HfI₄ adsorbed on H-terminated Si(111), with one H on each top Si atom (coverage 0.87 per nm², intact) was studied in r²SCAN+rVV10, where its smallest interatomic distance between non-bonded adsorbate I and surface H atoms equals 3.26 Å and its largest change in Hf-I bond length on adsorption equals 0.001 Å.